Calculated properties

DFT-r2SCAN predicts that the (001) surface of Mg11BeSnSi11As24 (P1) has a surface formation energy of 0.84 J/m^2.
DFT-r2SCAN predicts that a (110)-oriented LaN4Zr2 surface (Pnma) has a surface formation energy of 0.71 J/m^2.
DFT-r2SCAN gives the (11-1) surface of Ba2IrO4 (C2) (remark: perhaps lowered by a distortion) a surface formation energy of 0.81 J/m^2.
DFT-r2SCAN predicts that a (001)-oriented Au9N16Ti24 surface (Cm) has a surface formation energy of 1.07 J/m^2.
r2SCAN+rVV10 predicts that a (110)-oriented Cd6In2Li3Se8Te4Tl surface (P-4) has a surface formation energy of 0.46 J/m^2.
r2SCAN+D4 gives a (010)-oriented AlH3Mo3N8OSi2 surface (Cm) a surface formation energy of 3.48 J/m^2.
DFT-r2SCAN predicts that a (103)-oriented Ca2Mg8NaRh4 surface (I4/mmm) has a surface formation energy of 0.93 J/m^2.
DFT-r2SCAN predicts that a (0001)-oriented C6NaNb9Se6 surface (P-31m) has a surface formation energy of 0.28 J/m^2.